First-principles data

## a-HfO₂ slab with 6.7 surface OH per nm², reaction GaCl3 → GaCl2* + Cl* at a full inhibitor layer of (dimethylamino)trimethylsilane (bound by SiMe3(NMe2) + H* → SiC3H9* + C2H7N; 2.5 per nm²), less one molecule per cell,, in-plane cell area 1.19 nm²
HSE06-D3(BJ)//r2SCAN+rVV10 results
remark: not checked against measurements; from a constrained structure, not a true saddle; one patch of a glass that a learned potential made
transition-state energy relative to the separated reactants: -2.03 eV
shift of the transition-state energy by the inhibitor, inhibited less uninhibited surface, each at its best site: -0.21 eV